We ran r2SCAN + spin-orbit coupling + Boltzmann transport with a constant mean free path on La2Ir3Ge5 (Ibam) (r2SCAN structure, axes c < a < b) (remark: not checked against measurements) and found that its transverse orbital magnetoresistance Δρ/ρ at Bλ = 100 T nm (averaged over three axes) is 4.3 %, its transverse orbital magnetoresistance Δρ/ρ at Bλ = 1000 T nm (averaged over three axes) is 94 %, its longitudinal orbital magnetoresistance Δρ/ρ at Bℓ = 100 T nm, averaged over three axes is 1.7 % and its longitudinal orbital magnetoresistance Δρ/ρ at Bℓ = 1000 T nm, averaged over three axes is 26 %.